| formula | symmetry | case | method | surface energy σ [J m-2] |
|---|---|---|---|---|
| Mo2Ni | I4/mcm | (101) surface, 3.7 Å film | DFT (r2SCAN) | 2.7 |